First-principles data

HfTiSe4 in Pc was studied in HSE06 hybrid DFT, where its energy of mixing ΔE_mix (reference states: HfSe2 and TiSe2, both in space group Pca21) equals 12.62 meV atom⁻¹.